First-principles data

formula & space group & functional & remark & formation enthalpy [eV per atom] & observed \\
\hline
ordered Mg0.5Cd0.25Zn0.25Te & P-4m2, No. 115 & GGA-PBEsol & - & -0.59 & - \\
MoRe2S5Se & Cm, No. 8 & HSE06+D3(BJ) & - & -0.66 & - \\
ordered Sc0.6In0.2Ga0.2N & Imm2, No. 44 & LDA & doubtful: it includes the strain energy of another functional's geometry & -1.41 & - \\
InVNbC & P-3m1, No. 164 & r2SCAN+D3(BJ) & - & -0.49 & - \\
V3Au2 & I4/mmm & vdW-DF3-opt1 & - & -0.10 & - \\
AuPt5 & P4/mmm, No. 123 & MACE-MPA-0 (machine-learned potential) & - & 0.03 & - \\
TiAg2SeTe2 & Cmc21, No. 36 & GGA-PBEsol & - & -0.31 & - \\
MoBaF6 & R-3, No. 148 & HSE & - & -3.21 & - \\
ordered Mg2Si0.5Ge0.5O4 & P3m1, No. 156 & LDA & doubtful: it includes the strain energy of another functional's geometry & -2.89 & - \\
AlZnAsSe & R3m, No. 160 & PET-OMAD-S (machine-learned potential) & - & -0.55 & - \\
ordered Hg0.5Zn0.5S & Pmn21, No. 31 & LDA & - & -0.58 & - \\
Cd2MgS2Se & Imm2, No. 44 & PET-MAD-S 1.6 (machine-learned potential) & - & -1.06 & - \\
NiSb2 & Fm-3m, No. 225 & SevenNet-l3i5 (machine-learned potential) & - & -0.08 & NiSb2 (ε, Pnnm): formation enthalpy = -74.1 kJ/mol \\
IrAgCu2Al4 & P3m1 & AM05 & doubtful: it includes the strain energy of another functional's geometry & -0.35 & - \\
TlRhNbLi & F-43m, No. 216 & RPA@r2SCAN & - & -0.22 & - \\
LiHBrI & Pm & r²SCAN & - & -0.86 & - \\
Al4CuRh & R-3m, No. 166 & HSE & doubtful: it includes the strain energy of another functional's geometry & -0.51 & - \\
VSn & P6/mmm & WC & doubtful: it includes the strain energy of another functional's geometry & -0.08 & - \\
CuPdRhZr & Pmmm, No. 47 & HSE & - & -0.78 & - \\
Ge4S5O3 & P1, No. 1 & r2SCAN+rVV10 & - & -0.87 & - \\
MgRuRhSi & F-43m & GGA-PBEsol & - & -0.61 & - \\
Mo3Nb2Ta & Amm2, No. 38 & HSE & - & -0.09 & - \\
ZrBa6Se6S2 & I4/mmm, No. 139 & PET-OMAD-S+D3(BJ) (machine-learned potential) & - & -1.92 & - \\
ordered Al0.5In0.5GaO3 & Cm, No. 8 & LDA & doubtful: it includes the strain energy of another functional's geometry & -2.30 & - \\